DFT results

Compound	Symmetry	Case	Method	net spin magnetic moment per cell [μB]	max. atomic spin moment ms [μB]
chalcopyrite copper aluminum diselenide	I4̄2d	Ni incorporated on the Cu sublattice (NiCu), 1/16 substitution	r2SCAN+rVV10	1	0.898
MgCO3	P321	neutral Mg vacancy (site 1 of 2), 45-atom cell	LDA	1.999	0.143